Computed values

Mn3PtN antiperovskite
functional: r²SCAN, by a search for non-collinear orders
net moment with spins free to turn: 0.00 μB per formula unit

Ru2O5 [No. 15]
functional: r²SCAN, by a search for non-collinear orders
net moment with spins free to turn: 0.00 μB per formula unit

DyFe2B2 [No. 70]
functional: r²SCAN, by a search for non-collinear orders
remark: 4f moments left out
net moment with spins free to turn: 0.00 μB per formula unit